DFT results

According to DD-RSH-CAM, a P atom occupying an O lattice site (PO) in alpha-quartz germanium dioxide in No. 152 (remark: this method missed its lab check on levels) has an emission width at 300 K (hole capture at charge -1) of 0.65 eV.
At the r2SCAN+rVV10 level, tetragonal P42/nmc HfO2 with Al substituting 6.25% of the cation sites and charge-compensating vacancies on 1.56% of the O sites (lattice-matched to the polar phase's (111) plane under -3% biaxial strain, own minimum-energy orientation, cation disorder from a single Hf30Al2O63 SQS) (remark: the tetragonal cell is distorted, and is tetragonal only on average) shows a density of 10.084 g/cm³ and an effective polar phonon frequency of 304 cm-1.
At the HISS level, V_O with 2 N substituted for 2 adjacent O near the amorphous SiO2/amorphous InGaZnO4 interface (model 2) (within non-crystalline InGaZnO4, 0.5 Å from interface no. 2) (remark: one site in one model; a metastable level in HSE06; the defect moves or rebonds away from this site; includes a wider rearrangement of the stack; an unsure charge correction; the same calculation in HSE06 missed its lab check) shows a transition level above valence band of amorphous InGaZnO4 (+3/+2) of 1.63 eV.
According to r2SCAN meta-GGA, amorphous In-Ga oxide (In:Ga = 3:1) (defect-free) (remark: such values missed their lab check; a learned potential made the glass) has a mean size of the quadrupole coupling C_Q of ¹⁷O (mean over 4 quenched samples) of 3.56 MHz, a mean size of the quadrupole coupling C_Q of ¹⁷O (lowest of 4 quenched samples) of 3.40 MHz, a mean size of the quadrupole coupling C_Q of ¹⁷O (highest of 4 quenched samples) of 3.68 MHz, a scatter (1σ) of the mean size of the quadrupole coupling C_Q of ¹⁷O (over 4 quenched samples) of 0.13 MHz, a mean size of the quadrupole coupling C_Q of ⁷¹Ga (mean over 4 quenched samples) of 16.3 MHz and a mean size of the quadrupole coupling C_Q of ⁷¹Ga (lowest of 4 quenched samples) of 15.2 MHz.
At the r2SCAN+rVV10 level, HfCp(NMe2)3 adsorbed on Si(100)-(2×1), with one F on each dimer atom (coverage 0.85 per nm², intact) (remark: not checked against measurements; partly dissociated, with a bond stretched by over 18%; at best metastable, as a reacted form is lower in r2SCAN+rVV10) shows an adsorption energy (negative if bound) of -1.25 eV.
At the RPBE on r2SCAN geometries level, substitutional B on the Ti site in amorphous Ti42C17N41 (arithmetic mean over sites) (remark: not checked against measurements; a learned potential made the glass; sites were chosen for an easy hop of the host's atom) shows a barrier to hop into a neighbouring Ti vacancy of 1.55 eV.
At the HSE06 on r2SCAN geometries level, an O atom (bonded to 2 In and 2 Zn at 2.01 to 2.19 Å) in amorphous In-Zn oxide (In:Zn = 2:1) (defect-free, quenched sample 1) (remark: such values missed their lab check; a learned potential made the glass) shows a quadrupole coupling C_Q of ¹⁷O of 4.36 MHz.
According to transition-state theory with Eckart tunneling on PW6B95-D3(BJ)//ωB97X-D3(BJ), the gas-phase silylation Mo(CH2CHCH2)Cp(CO)2 + SiH4 → Mo(SiH3)Cp(CO)2 + CH3CHCH2 (remark: not checked against measurements; part of the path wasn't followed, so the barrier may be higher) has a log10 of the rate constant in cm³ molecule⁻¹ s⁻¹ (100 °C, high-pressure limit) of -29.3, a log10 of the rate constant in cm³ molecule⁻¹ s⁻¹ (200 °C, high-pressure limit) of -25.8, a log10 of the rate constant in cm³ molecule⁻¹ s⁻¹ (300 °C, high-pressure limit) of -23.5 and a log10 of the rate constant in cm³ molecule⁻¹ s⁻¹ (400 °C, high-pressure limit) of -21.9.
At the r2SCAN+rVV10 level, lone Ti atom on a substrate-free pristine InSe single layer (saddle-point geometry for through-sheet diffusion) (remark: the highest hop lies on one face, not in the crossing) shows a distance from the sheet's mid-plane of 3.97 Å, a Bader charge of Ti of 0.97 e, a shortest Ti-Se distance of 2.61 Å and a deformation energy of the sheet of 0.30 eV.
According to r2SCAN+rVV10, the reaction MoOCl4 → MoOCl3* + Cl* at a full inhibitor layer of pyridine (bound by pyridine → C5H4N* + ½ H2; 4.5 per nm²) on bare TiN(100) (1.78 nm² cell) (remark: not checked against measurements; its electronic state is in doubt; the adsorbed precursor is ionized, so this holds only at about one per cell) has an activation barrier (from the adsorbed state) of 0.87 eV.
According to r2SCAN on r2SCAN+rVV10 geometries, a C atom (in C4H10AlO; bonded to 3 H and C; 3.7 Å above the adsorbate-free surface's top heavy atom) of reacted AlMe2(OiPr) (split into C4H10AlO (on Mo) and CH3 (on Mo)) on bare Mo(110) (coverage 0.89 per nm²) (remark: other products may be lower) has a Bader charge of C (ground state) of -0.05 e, a Bader charge of C (with the core hole, counting its charge) of -1.13 e and an adsorbate's gain of Bader electrons with the core hole (which overstates the charge transfer) of 0.54.
At the scalar-relativistic r2SCAN level, an isolated pair of neutral C and Os atoms (lowest electronic state found) shows an energy of the next electron configuration found above the lowest (1.5 Å apart) of 0.49 eV.
According to optB88-vdW//rev-vdW-DF2, Si(CH3)3(N(C(CH3)(NCH(CH3)2))(CH(CH3)2)) adsorbed on Co(0001) (remark: the same calculation in rev-vdW-DF2 missed its lab check) has an adsorption energy (negative if bound) of -1.19 eV and a formation energy (against CH4(g), NH3(g), SiH4(g) and H2(g)) of 5.91 eV.
At the PBE0-D3(BJ)//ωB97X-D3(BJ) level, gaseous AlMeF2 (name: difluoro(methyl)aluminium) (remark: not checked against measurements) shows an adiabatic electron affinity of 0.49 eV and an anion vertical detachment energy of 1.44 eV.
At the r2SCAN meta-GGA level, an O atom (bonded to 2 Ga and 1 Zn; 2.66 Å from the defect) at interstitial H (charge +1; as a hydroxyl; nearest metals Zn at 2.5 Å, Zn at 2.5 Å, In at 2.8 Å, In at 2.8 Å and Ga at 2.9 Å) in amorphous InGaZnO4 of low density (5.24 g/cm³) (remark: such values missed their lab check; a learned potential made the glass; includes a lasting rearrangement of the glass) shows a quadrupole coupling C_Q of ¹⁷O of -6.46 MHz and a field-gradient asymmetry η of 0.67.
According to r2SCAN+rVV10, orthorhombic (oIII, Pca2_1) ZrO2 with 3.12% of its oxygen sites left vacant without charge compensation (Zr32O62 supercell, 0% biaxial strain in the (111) film plane) has an effective coordination number of Zr of 6.5, a mean bond length of Zr of 2.144 Å, an effective coordination number of O of 3.4 and a mean bond length of O of 2.142 Å.